Simulation summary

α-cristobalite SiO2(101) with 4.9 single silanols per nm², O atom (in C8H21HfO4; bonded to C and Hf; one of 3 alike) of reacted Hf(OEt)4 (turned into C8H21HfO4 (with H from the slab, on O)), coverage 0.61 per nm² by r²SCAN ΔSCF on r²SCAN+rVV10 geometries (remark: its lab check passed, but had no case like this; other products may be lower) => O 1s core-electron binding energy (CEBE) from the adsorbate-free substrate's vacuum level on a scale anchored to one measured line 536.17 eV, E_B(O 1s) − E_B(substrate O 1s) -1.80 eV, O 1s BE shift from the substrate line (initial-state part only) -1.27 eV, core-hole screening contribution to the O 1s BE shift relative to the substrate signal -0.53 eV
hydroxylated monoclinic HfO2(-111), with 2.3 terminal OH, 2.3 bridging OH and 2.3 H2O per nm², surface O atom (bonded to H and 2 Hf; donating an H bond to O; 1.0 Å below the surface's top heavy atom; one of 3 alike) by r²SCAN ΔSCF on r²SCAN+rVV10 geometries (remark: its lab check passed, but had no case like this) => O 1s binding energy (referenced to the vacuum level, calibrated to one measured line) 536.33 eV, E_B(O 1s) − E_B(substrate O 1s) 1.60 eV, O 1s BE shift from the substrate line (initial-state part only) 0.62 eV, core-hole screening contribution to the O 1s BE shift relative to the substrate signal 0.98 eV
amorphous HfO2 between W(110) electrodes with 6.2 more O per nm², O atom (bonded to 2 W at 2.15 to 2.16 Å and 2 Hf at 2.21 to 2.35 Å; 1.6 Å into the amorphous HfO2 from the electrode's outer plane) in a stack by PBEsol ΔSCF on r²SCAN geometries (remark: atoms' shifts narrowly missed their lab check; one small model of the interface; the stack has a lower, rebuilt form; the oxide's binding energies are probably too high) => O 1s binding energy relative to the Fermi level, calibrated to one measured line 530.94 eV
bare CoSi2(111), ending in a Si-Co-Si trilayer, O atom (bonded to H and C, and to Si of the surface) of intact adsorbed EtOH, coverage 0.91 per nm² by r²SCAN ΔSCF on r²SCAN+rVV10 geometries (remark: its lab check passed, but had no case like this) => O 1s binding energy (referenced to the Fermi level, calibrated to one measured line) 534.15 eV
clean (1̄11) face of ZrO₂ in the monoclinic phase, surface O atom (bonded to 2 Zr, and to Mo of the adsorbate; 0.2 Å above the adsorbate-free surface's top heavy atom) beside intact adsorbed MoO2Cl2, adsorption density 0.75 nm⁻² by r²SCAN ΔSCF on r²SCAN+rVV10 geometries (remark: its lab check passed, but had no case like this; at best metastable, as a reacted form is lower) => O 1s core-electron binding energy (CEBE) from the adsorbate-free substrate's vacuum level on a scale anchored to one measured line 535.53 eV, E_B(O 1s) − E_B(substrate O 1s) 0.38 eV, O 1s BE shift from the substrate line (initial-state part only) 0.46 eV, core-hole screening contribution to the O 1s BE shift relative to the substrate signal -0.08 eV
clean MgO(100) surface, surface O atom (bonded to H and 5 Mg; donating an H bond to Cl; 0.1 Å above the adsorbate-free surface's top heavy atom) beside reacted HCl (split into Cl (on Mg) and H (on O)), adsorption density 0.71 nm⁻² by HSE06 ΔSCF on r²SCAN+rVV10 geometries (remark: its lab check passed, but had no case like this; other products may be lower) => O 1s core-electron binding energy (CEBE) from the adsorbate-free substrate's vacuum level on a scale anchored to one measured line 535.84 eV, E_B(O 1s) − E_B(substrate O 1s) 2.14 eV
Si(100)-(2×1), with one OH and one H on each dimer, and every OH on the same side of the row, surface O atom (bonded to H and Si, and to Hf of the adsorbate; level with the adsorbate-free surface's top heavy atom; one of 2 alike) beside intact adsorbed HfCl4, coverage 0.85 per nm² by PBEsol ΔSCF on r²SCAN+rVV10 geometries (remark: its lab check passed, but had no case like this) => O 1s core-electron binding energy (CEBE) from the adsorbate-free substrate's vacuum level on a scale anchored to one measured line 537.13 eV
clean NiAl(110) surface, O atom (bonded to C, and to Al of the surface; one of 2 alike) of intact adsorbed W(CO)6, adsorption density 1.08 nm⁻² by r²SCAN ΔSCF on r²SCAN+rVV10 geometries (remark: its lab check passed, but had no case like this; at best metastable, as a reacted form is lower) => O 1s binding energy (referenced to the Fermi level, calibrated to one measured line) 531.63 eV
TiO₂(001) (anatase, hydroxylated, terminal OH at 4.7 nm⁻²), O atom (in ClMoO2; bonded to Mo; accepting an H bond from O) of the adsorbed product of the step O-H* + MoO2Cl2 → O-MoO2Cl* + HCl, adsorption density 0.78 nm⁻² by PBEsol ΔSCF on r²SCAN+rVV10 geometries (remark: its lab check passed, but had no case like this; the real surface's full reconstruction is left out; the product may have lower forms) => O 1s core-electron binding energy (CEBE) from the adsorbate-free substrate's vacuum level on a scale anchored to one measured line 537.01 eV, E_B(O 1s) − E_B(substrate O 1s) 1.32 eV
O-precovered Ru(0001) (0.25 ML, hcp sites, 2×2), surface O atom (bonded to Ru, and to C of the adsorbate; 1.0 Å above the adsorbate-free surface's top heavy atom) beside intact adsorbed 1,3-dimethylimidazol-2-ylidene, adsorption density 0.99 nm⁻² by PBEsol ΔSCF on r²SCAN+rVV10 geometries (remark: its lab check passed, but had no case like this; a bond of the surface opens) => O 1s binding energy (referenced to the Fermi level, calibrated to one measured line) 531.60 eV
gaseous triisopropoxooxovanadium (VO(OiPr)3), O atom (bonded to C and V; one of 3 alike), free molecule by HSE06 ΔSCF on r²SCAN+rVV10 geometries (remark: its lab check passed, but lacked some of these elements) => O 1s binding energy (referenced to the vacuum level, calibrated to one measured line) 536.85 eV, O 1s binding energy shift relative to O bonded to 2 H in gas-phase H₂O -3.05 eV
clean AlN(101̄0) surface, O atom (in C2H3O2; bonded to C, and to Al of the surface; one of 2 alike) of reacted acetic acid (split into C2H3O2 (on Al) and H (on N)), adsorption density 1.08 nm⁻² by r²SCAN ΔSCF on r²SCAN+rVV10 geometries (remark: its lab check passed, but had no case like this; other products may be lower) => O 1s core-electron binding energy (CEBE) from the adsorbate-free substrate's vacuum level on a scale anchored to one measured line 537.91 eV